Computed values

reaction Ru(chd)(CO)3* → Ru(chd)(CO)2* + CO* on Ru(10-15) precovered with 5.9 NH per nm², 1.69 nm² cell, chd: 1,3-cyclohexadiene by harmonic transition-state theory on rev-vdW-DF2 (remark: this method missed its lab check on clean surfaces' barriers; the layer rearranges into a higher form than its reference, and a lower one may exist; the search may have missed a lower arrangement of the layer; may be too fast, as any rise to the separated fragments isn't counted) => common logarithm of the reaction probability per surface collision from the gas phase at 300 °C, layer blocking not included 0.0
reaction Rh(EtCp)(CO)2* → Rh(EtCp)(CO)* + CO* on Rh(111) precovered with 7.6 CO per nm², A = 1.57 nm² by harmonic transition-state theory on rev-vdW-DF2 (remark: this method missed its lab check on clean surfaces' barriers; any barrier to entering the layer is left out; may be too fast, as any rise to the separated fragments isn't counted) => common logarithm of the reaction probability per surface collision from the gas phase at 300 °C, layer blocking not included 0.0